PBEsol gives the (110) Ba3Zn4Ge2 surface (C2/m, No. 12) (8.2 Å film) an electron work function of 3.17 eV.

HSE06 predicts that a (001) slab of Pd2Al (about 15 Å thick, with Pt for the outermost Pd) (remark: doubtful) has an electron work function of 5.27 eV.